cubic Laves phase Cr2Ti, silver incorporated on the titanium sublattice, 25% Ag-doped | LDA | DOS within ~0.4 eV of EF: 1.064 states/eV per atom
Sc2Ge2O7 (scandium digermanate) [P2_1/c] | PBEsol | cell volume per atom: 12 A^3/atom